Simulation summary

NiTeO4 in P21/c by r2SCAN+U, with faces that a learned potential relaxed and DFT didn't => formation energy of a 5 nm nanoparticle from MLIP-relaxed slabs (no DFT relaxation) -1.091 eV per atom
barium manganese oxide BaMn₃O₆ in C2/m by r2SCAN, with faces that a learned potential relaxed and DFT didn't => formation energy of a 5 nm nanoparticle from MLIP-relaxed slabs (no DFT relaxation) -2.217 eV per atom
barium vanadium sulfide Ba₂VS₄ in P2₁/m by r2SCAN, with faces that a learned potential relaxed and DFT didn't => formation energy of a 5 nm nanoparticle from MLIP-relaxed slabs (no DFT relaxation) -1.789 eV per atom
stannite-type CdCu₂GeTe₄ by r2SCAN+rVV10, with faces that a learned potential relaxed and DFT didn't => formation energy of a 5 nm nanoparticle from MLIP-relaxed slabs (no DFT relaxation) -0.088 eV per atom
palladium selenide Pd₅Se₄ in P2₁/c by r2SCAN, with faces that a learned potential relaxed and DFT didn't => formation energy of a 5 nm nanoparticle from MLIP-relaxed slabs (no DFT relaxation) -0.174 eV per atom
Nb2Si in I4/mcm by r2SCAN, with faces that a learned potential relaxed and DFT didn't => formation energy of a 5 nm nanoparticle from MLIP-relaxed slabs (no DFT relaxation) -0.272 eV per atom
scandium zinc sulfide Sc₄ZnS₂ in Cmcm by r2SCAN, with faces that a learned potential relaxed and DFT didn't => formation energy of a 5 nm nanoparticle from MLIP-relaxed slabs (no DFT relaxation) -1.136 eV per atom
Sc4SnN3 in P63/mmc by r2SCAN, with faces that a learned potential relaxed and DFT didn't => formation energy of a 5 nm nanoparticle from MLIP-relaxed slabs (no DFT relaxation) -1.594 eV per atom